DFT results

ordered Hf1.5Zr1.5Co2Si3 (Amm2), nickel at the cobalt position (Ni_{Co}) (site 2 of 2), 1 in 12
functional: DFT-r2SCAN
unit-cell parameter a: 12.80 Å
b-axis lattice constant: 3.817 Å
c: 9.957 Å
⟨d⟩ from the doped site to its 4 NNs: 2.327 Å
volumetric strain based on volume per atom: 0.044 %

Mg4YCu (Cmmm), aluminum at the magnesium position (Al_{Mg}) (site 6 of 6), 1 in 32
functional: DFT-r2SCAN
unit-cell parameter a: 13.38 Å
b-axis lattice constant: 20.07 Å
c: 3.904 Å
⟨d⟩ from the doped site to its 12 NNs: 3.158 Å
volumetric strain based on volume per atom: -0.787 %

Ga4NAs2Sb (I-42m), oxygen at the nitrogen position (O_{N}), 1 in 4
functional: DFT-r2SCAN
unit-cell parameter a: 5.537 Å
c: 10.77 Å
⟨d⟩ from the doped site to its 4 NNs: 2.083 Å
volumetric strain based on volume per atom: 1.087 %

Ca3Gd4O9 (R3), lutetium at the calcium position (Lu_{Ca}) (site 2 of 3), 1 in 6
functional: DFT-PBEsol
unit-cell parameter a: 5.808 Å
c: 25.33 Å
⟨d⟩ from the doped site to its 3 NNs: 2.184 Å
volumetric strain based on volume per atom: 0.487 %

Mo5Cr4 (I4/mmm)
functional: DFT-r2SCAN
unit-cell parameter a: 9.068 Å
c: 3.038 Å

Au2Zn2In (P4/mbm)
functional: DFT-r2SCAN
unit-cell parameter a: 7.889 Å
c: 2.883 Å
density ρ: 11.84 g/cm³
nearest-neighbor distance averaged over all atoms: 2.733 Å
shortest interatomic distance: 2.696 Å

La2Ni2GeAs (P-6m2), silicon at the germanium position (Si_{Ge}), 1 in 4
functional: DFT-r2SCAN
unit-cell parameter a: 4.138 Å
c: 8.432 Å
⟨d⟩ from the doped site to its 3 NNs: 2.329 Å
volumetric strain based on volume per atom: -0.355 %

Ca2N (R-3m), P substituting for N, 1 in 16
functional: DFT-r2SCAN
unit-cell parameter a: 3.631 Å
c: 19.37 Å
⟨d⟩ from the doped site to its 6 NNs: 2.703 Å
volumetric strain based on volume per atom: 2.549 %